free-standing (0001) film of 5 cation layers cut from layered hexagonal (P63/mmc) ZnO, 3.4 x 3.4 x 4.4 Å reference cell for hkl, uncovered surfaces / r2SCAN+rVV10 (remark: not checked against measurements) / average cation Bader charge in cation layer 1 from the surface (averaged over both surfaces) 1.27 e / average cation Bader charge in cation layer 2 from the surface (averaged over both surfaces) 1.29 e / average cation Bader charge in cation layer 3 from the surface (averaged over both surfaces) 1.30 e
low-density a-InGaZnO₄ model with ρ = 5.24 g·cm⁻³, In atom (with a share of the trapped electrons; neighbours O at 2.09, 2.19, 2.21 and 2.57 Å; nearest metal In at 2.74 Å; 1.56 Å from the defect) at an O vacancy holding one H (charge -1; as H on metal; the missing O was bonded to 2 In and 1 Ga; nearest metals In at 1.6 Å, In at 2.0 Å, In at 2.9 Å, In at 3.5 Å and Ga at 3.5 Å) / r2SCAN (remark: such values missed their lab check, which had only other elements; a learned potential made the glass; metals trap two of the electrons, and in HSE06 such forms are almost never as stable as charge +1) / ¹¹⁵In NQCC (C_Q) -348 MHz / electric field gradient asymmetry parameter 0.09
α-cristobalite SiO₂(101) surface with 4.9 single silanol groups per nm², Mg atom (in C5H5Mg; bonded to 5 C, and to 2 O of the surface) of the adsorbed product of the step O-H* + MgCp2 → O-Mg(C5H5)* + CpH, adsorbate coverage of 0.61 per nm² / r2SCAN on r2SCAN+rVV10 geometries (remark: the product may have lower forms) / ground-state partial charge on Mg from Bader analysis 1.67 e / Bader charge on Mg in the core-hole state, including the charge of the hole 2.21 e / core-hole-induced increase in the adsorbate's Bader electron count (overestimates CT) 0.18
initially bare anatase TiO2(101), after replacing 5.2 O per nm² by 2 Cl each, reaction O(surface) + 2 HCl(g) → 2 Cl(surface) + H2O(g), 1.16 nm² cell / r2SCAN+rVV10 (remark: not checked against measurements) / mean differential reaction energy over the range from zero to this coverage -0.74 eV / mean ΔE_rxn from 3.4 nm⁻² up to this coverage -0.34 eV